We ran DFT (PBEsol) on the band of the Si-O stretch of OH bonded to Si (mixed with the motion of the slab's own bonds; the higher in wavenumber of 2 such; one mode per cell) at the reacting site before the step O-HfCl3* + O → O-HfOCl2* + Cl (earlier: HfCl4 binds at O-H and loses Cl as HCl) on α-cristobalite SiO2(101) with a single-silanol density of 4.9 nm⁻² (slab model with a cell area of 1.6 nm²) (remark: such values missed their lab check in r2SCAN+rVV10) and found that its ν̃_harm is 974 cm⁻¹.